tetragonal PtMnLi (P4/mmm, No. 123) / r2SCAN / largest atomic moment 4.08 μB / magnetisation 0.00 T / size of the spin polarisation at Fermi level 0.00 % / lead of parallel spins over the best other order -159 meV per magnetic atom
hexagonal Cr<sub>2</sub>VP<sub>3</sub> (P6<sub>3</sub>/mcm, No. 193), double counting: fixed, bands: pbesol, kelvin: 600 / PBEsol+DMFT at 600 K with a fixed double counting, paramagnetic / paramagnet's gap by DMFT 0.0 eV / paramagnet's largest lasting local moment along one axis by DMFT 2.01 μB / largest instantaneous local moment along one axis by DMFT 2.68 μB
monoclinic Pd<sub>3</sub>Cu<sub>2</sub>Te<sub>4</sub> (Cm, No. 8) / r²SCAN+rVV10 / density 8.38 g/cm³ / energy above competing phases 98 meV/atom / cohesive energy 3.70 eV/atom / states at Fermi level 0.50 per eV per atom
orthorhombic Co<sub>2</sub>MnB<sub>2</sub> (Cmmm, No. 65) / r2SCAN / bulk modulus 207 GPa